At the r2SCAN level, the (0001) surface of SrGa2 [P6/mmm] (remark: on the Sr side of (0001), nearest to Sr) shows a r2SCAN activation energy for H2 dissociation from the gas phase of 0.094 eV.
At the r2SCAN level, the (100) surface of NaAlSe2 [I4/mcm] (remark: on (100), nearest to Al and Se) shows a r2SCAN activation energy for H2 dissociation from the gas phase of 1.999 eV and a DFT-r2SCAN transition-state energy for bond cleavage in H2 of 2.00 eV.